Computed values

SiH3N(CH3)2_ads on molybdenum (321) by detailed balance with unit sticking on rev-vdW-DF2 (remark: this method missed its lab check on binding energies; some starts fell apart, so it may be short-lived) -> log₁₀ of the desorption rate coefficient in s⁻¹ at 200 °C -13.0, log₁₀ of the desorption rate coefficient in s⁻¹ at 300 °C -7.4, log₁₀ of the desorption rate coefficient in s⁻¹ at 400 °C -3.5
SiClF3 adsorbed on Si/Ti-terminated C54-TiSi2(131) (axes a < b < c) by detailed balance with unit sticking on r2SCAN+rVV10//rev-vdW-DF2 (remark: the same calculation in rev-vdW-DF2 missed its lab check on binding energies) -> log₁₀ of the desorption rate coefficient in s⁻¹ at 200 °C 9.0, log₁₀ of the desorption rate coefficient in s⁻¹ at 300 °C 10.2, log₁₀ of the desorption rate coefficient in s⁻¹ at 400 °C 10.9
cyclo[CH2CH2CH2CH2CH2]* on Ru(10-15) by detailed balance with unit sticking on rev-vdW-DF2 (remark: this method missed its lab check on binding energies) -> log₁₀ of the desorption rate coefficient in s⁻¹ at 200 °C 8.4, log₁₀ of the desorption rate coefficient in s⁻¹ at 300 °C 9.8, log₁₀ of the desorption rate coefficient in s⁻¹ at 400 °C 10.8
(CH3)3CNH2 bound to the silicon-terminated (10-11) face of hexagonal-phase MoSi2 by detailed balance with unit sticking on r2SCAN+rVV10//rev-vdW-DF2 (remark: the same calculation in rev-vdW-DF2 missed its lab check on binding energies) -> log₁₀ of the desorption rate coefficient in s⁻¹ at 200 °C 4.0, log₁₀ of the desorption rate coefficient in s⁻¹ at 300 °C 6.3, log₁₀ of the desorption rate coefficient in s⁻¹ at 400 °C 7.9